NiPtO2 in No. 166, (01-12)-oriented surface
functional: DFT-r2SCAN
adsorption energy of H2O by r2SCAN: -0.64 eV
adsorption energy of NH3 by r2SCAN: -0.94 eV
adsorption energy of H2O less that of NH3 by r2SCAN: 0.30 eV

Ba2GeO4 in Pna21
functional: r²SCAN+rVV10
density: 5.84 g/cm³
energy above competing phases: -69 meV/atom
cohesive energy: 5.63 eV/atom
experimental value: Ba2GeO4 (orthorhombic, Pnma): density 5.71 g/cm³

K2NiF4-type calcium orthosilicate
functional: DD-r²SCANH
computed band gap: 7.61 eV

LiY4Zn3 in No. 139
functional: DFT-r2SCAN
bulk modulus: 56 GPa

Y3InN in No. 221, (110)-oriented surface
functional: r²SCAN+rVV10
surface energy: 1.63 J/m²

BaCu3Se3 in Pm-3n
functional: r²SCAN+rVV10
bulk modulus: 69 GPa

Sr32ZrV7N32 in No. 1
functional: DFT-r2SCAN
remark: the magnetic order is undecided
magnetic moment: 0.01 μB per atom

Ag2CdSiS4 in No. 82
functional: r²SCAN+rVV10
elongation of the equilibrium shape: 1.2
flatness of the equilibrium shape: 1
share of the equilibrium shape on its main form of face: 76 %
mean surface energy of the equilibrium shape: 0.56 J/m²
formation energy of a 5 nm particle: -0.457 eV per atom
sphericity of the equilibrium shape: 0.91

Ba8Sr7NdBi8In8O48 in No. 1
functional: DFT-PBEsol
bulk modulus: 126 GPa

Bi2GaSe4 in No. 166
functional: r²SCAN+rVV10
remark: the magnetic order is undecided
largest atomic moment: 0.16 μB
magnetisation: 0.00 T
size of the spin polarisation at Fermi level: 0.00 %
lead of parallel spins over the best other order: -3 meV per magnetic atom

GdZnIn in No. 194, (10-12)-oriented surface
functional: DFT-r2SCAN
work function: 3.66 eV

Sc3Sb2Te in Immm
functional: DFT-r2SCAN
bulk modulus: 69 GPa

LaYPd4 in No. 63
functional: DFT-r2SCAN
shear modulus: 37 GPa
Young's modulus: 99 GPa

Ca2Ni2Cu in No. 71, (001)-oriented surface
functional: the study of adsorption in HSE06 (starting from r²SCAN's structures)
adsorption energy of H by HSE06: -0.77 eV
adsorption energy of CO by HSE06: -2.146 eV
adsorption energy of H less that of CO by HSE06: 1.37 eV

Pb2Sb2Te5 in No. 164
functional: r²SCAN+rVV10
elongation of the equilibrium shape: 1
flatness of the equilibrium shape: 2.3
share of the equilibrium shape on its main form of face: 52 %
mean surface energy of the equilibrium shape: 0.28 J/m²
formation energy of a 5 nm particle: -0.192 eV per atom
sphericity of the equilibrium shape: 0.80

PaVO5 in Pbcm
functional: DFT-r2SCAN
computed band gap: 1.95 eV

Fe4CoAl5 in P4/mmm, (001) surface
functional: DFT-r2SCAN
surface energy: 2.66 J/m²

AcTaO4 in No. 36
functional: DFT-r2SCAN
volume: 14.2 Å³ per atom

Co5Ga6 in Immm
functional: DFT-r2SCAN
largest atomic moment: 0.80 μB
magnetisation: 0.00 T
size of the spin polarisation at Fermi level: 0.00 %

TiPtAl in P63/mmc, (0001) surface
functional: DFT-PBEsol
surface energy: 1.71 J/m²

V3C2 in No. 63, (023)-oriented surface
functional: r²SCAN+rVV10
work function: 4.63 eV

cadmium pyrovanadate in No. 227, (111)-oriented surface
functional: DFT-r2SCAN
surface energy: 0.66 J/m²

Ba3CoO5 in No. 140
functional: DFT-HSE06
remark: the magnetic order is undecided
magnetic moment: 0.00 μB per atom

Hf2NiAl3 in No. 194
functional: DFT-r2SCAN
bulk modulus: 134 GPa

Ni2Mo3O8 in No. 186
functional: r²SCAN+U
shear modulus: 63 GPa
Young's modulus: 170 GPa

MgPt2Al in No. 123, (103)-oriented surface
functional: DFT-r2SCAN
work function: 4.16 eV

Ca2Ag2Hg in No. 12
functional: DFT-PBEsol
bulk modulus: 50 GPa

PuSn2 in No. 141
functional: DFT-r2SCAN
formation energy: -0.48 eV per atom

Tm2GaTe in No. 63, Vac_Ga⁰, μ_Ga at the Ga-rich limit
functional: DFT-r2SCAN
formation energy: 2.92 eV

Tb3Cu2Ge4 in No. 12, (310)-oriented surface
functional: DFT-r2SCAN
adsorption energy of whole H2O in r2SCAN: -0.97 eV

KNaS2 in P-62m
functional: DD-r²SCANH
computed band gap: 3.60 eV

TaNbV2Ni2 in Amm2, (013) surface, no spin
functional: DFT-r2SCAN
surface energy: 2.77 J/m²